Compound, Symmetry, Functional, Remark, Result
Ac1 Br1 S1, #129, PBEsol+SOC, doubtful: it includes the strain energy of another functional's geometry, heat of formation -2.21 eV/atom
TaCr₂S₆ (tantalum chromium sulfide), #12, hybrid DFT (HSE06), -, total magnetic moment per atom 0.57 μB/atom